Computed values

Task: estimate the r2SCAN+rVV10 result for ordered GaPSe0.75S3.25 in P1.
Answer: calculated density 3.08 g/cm³ and energy relative to competing phases 10 meV per atom

Measurements on NiP2 (Pa-3) find a density of 4.7 g/cm³ (pyrite).
Q: What does r2SCAN meta-GGA give for pyrite-type nickel diphosphide?
A: The calculated density is 4.98 g/cm³, the energy relative to competing phases is 10 meV per atom, the atomisation energy per atom is 4.23 eV atom⁻¹ and the total DOS at the Fermi energy is 0.06 per eV per atom.

Experimentally, IrSbTe (P213) has a density of 11.2 g/cm³ (pyrite type, 298 K, ordered, X-ray density).
Task: estimate the r2SCAN meta-GGA result for IrSbTe in P213.
Answer: calculated density 10.94 g/cm³, energy relative to competing phases -89 meV per atom and atomisation energy per atom 4.46 eV atom⁻¹

Task: estimate the r2SCAN+rVV10 result for YLiCSe in C2/m.
Answer: calculated density 4.43 g/cm³, energy relative to competing phases 9 meV per atom, atomisation energy per atom 5.34 eV atom⁻¹ and total DOS at the Fermi energy 0.23 per eV per atom